[r²SCAN] NaBiSe₂ (R-3m): lowest optical phonon at the zone centre (negative if imaginary) = 65.79 cm⁻¹, mean electronic relative permittivity = 9.198, long-wavelength refractive index (mean over directions) = 3.033
[MACE-MPA-0+D3(BJ) (machine-learned potential)] SrCa2O3 (P-3m1): lowest optical phonon at the zone centre (negative if imaginary) = 121.1 cm⁻¹
[HSE] Y₃PdAg₂ (P4/mmm), under 0.5 GPa pressure: lowest optical phonon at the zone centre (negative if imaginary) = 56.55 cm⁻¹
[r²SCAN] Ni₅SiAs (P4/mmm), uniaxially strained by +1% along [001]: lowest optical phonon at the zone centre (negative if imaginary) = 147.6 cm⁻¹
[GGA-PBEsol] IrPtCu₂ (P4mm): lowest optical phonon at the zone centre (negative if imaginary) = 108.5 cm⁻¹, resistivity from phonons at 300 K (in the basal plane) = 13.28 μΩ cm, resistivity from phonons at 300 K (along c) = 19.00 μΩ cm, electron-phonon coupling constant λ = 0.356, electrons' mean free path at 300 K = 6.453 nm
[r²SCAN] SrCo₂Pb₂ (I4/mmm), in the SrCo₂Sn₂ lattice: lowest optical phonon at the zone centre (negative if imaginary) = 57.95 cm⁻¹
[r²SCAN] Cs2OsO2F4 (C2/m): lowest optical phonon at the zone centre (negative if imaginary) = 57.00 cm⁻¹, mean electronic relative permittivity = 2.613, long-wavelength refractive index (mean over directions) = 1.617
[r²SCAN] Cd2Mg2SeTe3 (R3m): lowest optical phonon at the zone centre (negative if imaginary) = 25.46 cm⁻¹, mean electronic relative permittivity = 5.924, long-wavelength refractive index (mean over directions) = 2.434
[GGA-PBEsol] TaMo₄ (R-3m): lowest optical phonon at the zone centre (negative if imaginary) = 179.1 cm⁻¹
[r²SCAN] ScTiW4 (F-43m): lowest optical phonon at the zone centre (negative if imaginary) = 127.8 cm⁻¹
[GGA-PBEsol] Mo₂RhPt (Pmmm): lowest optical phonon at the zone centre (negative if imaginary) = 116.5 cm⁻¹
[HSE] Ag₂CuZn (C2/m): lowest optical phonon at the zone centre (negative if imaginary) = 85.09 cm⁻¹
[GGA-PBEsol] Pb₃S₂Te (P-3m1): lowest optical phonon at the zone centre (negative if imaginary) = 41.60 cm⁻¹, mean lattice thermal conductivity at 300 K = 1.017 W/(m K), lattice thermal conductivity across the c axis at 300 K = 1.025 W/(m K), mean lattice thermal conductivity at 300 K with a single isotope of each element = 1.018 W/(m K)
[r2SCAN+D4] barium fluorosilicate (BaSiF₆) (Fm-3m): lowest optical phonon at the zone centre (negative if imaginary) = -37.06 cm⁻¹, mean electronic relative permittivity = 1.751, long-wavelength refractive index (mean over directions) = 1.323, birefringence (extraordinary less ordinary index) = 0.000
[MACE-MPA-0 (machine-learned potential)] WMnMoAl (F-43m): lowest optical phonon at the zone centre (negative if imaginary) = 141.0 cm⁻¹
[HSE] HfRh₂Ga (I4/mmm): lowest optical phonon at the zone centre (negative if imaginary) = 139.4 cm⁻¹
[PET-OMat-S (machine-learned potential)] TlInCd2F4Cl2 (I4mm), at 1 GPa: lowest optical phonon at the zone centre (negative if imaginary) = 45.09 cm⁻¹
[WC] L12 Pt3Pb (Pm-3m): lowest optical phonon at the zone centre (negative if imaginary) = 82.62 cm⁻¹
[r²SCAN] Sn2PbSi (P3m1): lowest optical phonon at the zone centre (negative if imaginary) = 23.45 cm⁻¹
[r²SCAN] Cu₂ZrP₂ (P-3m1), uniaxially strained by +1.5% along [0001]: lowest optical phonon at the zone centre (negative if imaginary) = 108.0 cm⁻¹
[LDA] ZnSnSe (P3m1), on the lattice of HgSnSe: lowest optical phonon at the zone centre (negative if imaginary) = -50.96 cm⁻¹
[GGA-PBEsol] Lu₂C₃N₆ (R-3c), uniaxially strained by -0.8% along [1-100]: lowest optical phonon at the zone centre (negative if imaginary) = 52.49 cm⁻¹, mean electronic relative permittivity = 3.959, long-wavelength refractive index (mean over directions) = 1.990
[LDA] scandium aluminate (ScAlO₃) (Pm-3m): lowest optical phonon at the zone centre (negative if imaginary) = -264.2 cm⁻¹
[rev-vdW-DF2] α-iron disilicide, -2.4% equibiaxial strain in (001): lowest optical phonon at the zone centre (negative if imaginary) = 229.8 cm⁻¹